Calculated properties

Compound & Space group & System & Method & Result \\
\hline
Zn4SSeTe2 & P3m1, no. 156 & - & DFT-r2SCAN & lattice constant a 4.119 Å; lattice parameter c 13.50 Å; ρ 5.255 g/cc; ⟨d$_{NN}$⟩ 2.474 Å \\
rhombohedral LaBiAl$_2$O$_6$ & R32 & (0001) in-plane biaxial strain of +3% & DFT-PBEsol & strain component in the direction normal to (0001) -1.477 % \\